{"compound": "monoclinic HfO2", "system": "Ru_i center, μ_tot(q = +3) = 1 μB, μ_tot(q = +2) = 2 μB", "method": "HISS", "remark": "a lower electronic state was found; the spin is unsure; the host also self-traps holes; such values missed their lab check", "vertical emission energy if radiative (hole capture at charge +2) [eV]": 0.74, "vertical photoionization energy (hole release from charge +3) [eV]": 4.64}